First-principles data

Calculations on ordered InP<sub>0.8</sub>As<sub>0.2</sub> (100) (Imm2) (film thickness 6.4 Å) with DFT (PBE) yield an EA of 4.45 eV.
Calculations on BiCuSCl<sub>2</sub> (100) (Cmcm) (film thickness 6.0 Å) with r²SCAN+D3(BJ) yield an EA of 4.50 eV.
With vdW-DF-C09, we obtain for WTiO<sub>5</sub> (100) (Pmn2<sub>1</sub>) (film thickness 9.5 Å) an EA of 5.34 eV.
Calculations on IrSbTe (100) (Pca2<sub>1</sub>) (film thickness 6.4 Å) with HSE06@PBE yield an EA of 4.38 eV.
In the lab, PbSe (Fm-3m) shows an electron affinity of 4.2 eV. With DFT (PBE), we obtain for the (110) facet of clausthalite (lead selenide) (film thickness 4.4 Å) an EA of 3.21 eV.
Calculations on NbSiC<sub>2</sub> (11-20) (R3m) (film thickness 6.4 Å) with DFT (PBE) yield an EA of 4.02 eV.
With r2SCAN meta-GGA, we obtain for ordered AlAs<sub>0.5</sub>Sb<sub>0.5</sub> (11-20) (P3m1) (film thickness 8.4 Å) an EA of 3.73 eV.
With HSEsol, we obtain for SnGeSi (100) (C2/m) (d<sub>slab</sub> = 12.4 Å, hydrogen termination) an EA of 3.75 eV.
With HSE06 hybrid DFT, we obtain for ordered GaAs<sub>0.5</sub>Sb<sub>0.5</sub> (11-20) (P3m1) (film thickness 10.6 Å) an EA of 3.84 eV.
Calculations on a sheet of 3R-WS2 (R3m) (1 layer) with HSE06@PBE yield an EA of 3.41 eV.
With WC, we obtain for the (100) surface of SiGe (Ama2) (9.8 Å film, hydrogen-capped) an EA of 3.39 eV.
With DFT (PBEsol), we obtain for wurtzite magnesium telluride (11-20) (P6<sub>3</sub>mc) (film thickness 20.5 Å) an EA of 3.38 eV.
With HSE06@PBE, we obtain for the (001) surface of PbGeO3 (C2/m) (6.7 Å film) an EA of 3.77 eV.
Experiment gives ZrO2 (phase not stated) an electron affinity of 2.4 eV. With DFT-LDA, we obtain for the (100) surface of ZrO2 (P42/nmc) (16.3 Å film) an EA of 2.71 eV.
Calculations on hafnium silicate (010) (Cmmm) (film thickness 16.4 Å) with rSCAN yield an EA of 5.39 eV.
Calculations on the (010) surface of CsNC (Amm2) (17.2 Å film) with DFT-LDA yield an EA of 1.84 eV.